DFT results

Crystal; System; Functional; Remark; Zn 1s binding energy shift in the initial-state approximation, relative to the Zn mean in the pristine film [eV]
low-density a-InGaZnO4 (ρ = 5.24 g/cm³); "Zn atom (neighbours O at 1.86, 1.93, 2.03 and 2.12 Å; nearest metal Ga at 2.77 Å), undefected host, quenched structure no. 3"; DFT-r2SCAN; "not checked against measurements; a learned potential made the glass"; -0.13